At the DFT (PBEsol) level, the (100) surface of Mg2ZnO3 (Cmc21) (14.7 Å film) shows a surface energy of 1.44 J/m².
According to HSE06 hybrid DFT, the (010) surface of Hf2Ti3Ge4 (P21/c) (3.4 Å film) (remark: doubtful: it includes the strain energy of another functional's geometry) has a surface energy of 2.22 J/m².
According to MACE-MPA-0 (machine-learned potential), the (110) face of tetragonal Pt5NiCu4 (P4/mmm) (7.7 Å thick) has a surface energy of 1.75 J/m².
At the DFT (PBEsol) level, the (010) surface of Ag3Cd2BiO6 (C2/m) (10.1 Å film) shows a surface energy of 0.54 J/m².